Calculated properties

- trigonal zirconium carbide Zr2C [P-3m1]: PET-MAD-S 1.6 (machine-learned potential) volume per atom 17.9 A^3/atom